Simulation summary

## cubic K₂TaNbO₆ (No. 225)
MS2 results
theoretical band gap Eg: 2.07 eV
lab value: KTa0.5Nb0.5O3 (alloy): band gap = 3.6 eV

## Hf2ZrS6, sheet
PW91 results
theoretical band gap Eg: 1.26 eV

## wurtzite aluminium phosphide (112̄0), 9.7 Å film
HSE06 results
theoretical band gap Eg: 2.61 eV
lab value: bulk AlP (phase not stated): band gap = 2.5 eV (rounded value)

## RhCuAl2 (P4/mmm)
PBE results
theoretical band gap Eg: 0.00 eV

## trigonal In₉Ga₃Se₆TeS₅ (No. 157)
HSE06@PBE results
theoretical band gap Eg: 1.26 eV

## tetragonal tungsten silicide (001) (No. 139), 3.9 Å film
r²SCAN results
theoretical band gap Eg: 0.00 eV
lab value: WSi2 (hexagonal, P6222): band gap = 0.4 eV (film, from temperature dependence of resistivity, resistivity versus temperature)

## FeB-type titanium monosilicide (010), 5.4 Å film
LDA results
theoretical band gap Eg: 0.00 eV
lab value: bulk TiSi (Pnma): band gap = 0 eV (metallic, no gap)

## MgCd3O4 (Pm-3m)
HSE06 results
remark: doubtful: the step to a band edge, which was taken from another method's bands, may not hold here
theoretical band gap Eg: 1.20 eV

## Hg2Mg5ZnS4Te4 (P1)
PBEsol results
theoretical band gap Eg: 0.47 eV

## ZrPt₃SeS₇, 2D slab
PBE results
theoretical band gap Eg: 0.99 eV

## monoclinic yttrium orthotantalate (YTaO₄) (No. 4), (100) surface plane, 5.2 Å film
HSE06@PBE results
theoretical band gap Eg: 4.68 eV
lab value: bulk YTaO4 (phase not stated): optical gap = 5.1 eV (absorbance spectrum)

## HfZrP2ICl, sheet
PBE results
theoretical band gap Eg: 1.11 eV

## HgZnTe2 (R3m), (11-20) surface, 8.9 Å film
HSE06 results
theoretical band gap Eg: 1.84 eV

## rhombohedral NiClI (No. 160)
PBE+D3(BJ) results
remark: doubtful: the gap is so narrow that the bands may be crossed or inverted
theoretical band gap Eg: 0.08 eV

## orthorhombic Fe₄Co₆Mn₅Ni (No. 69)
PBE results
remark: doubtful
theoretical band gap Eg: 0.00 eV

## orthorhombic KRbNO₈Br (No. 22)
vdW-DF results
theoretical band gap Eg: 0.00 eV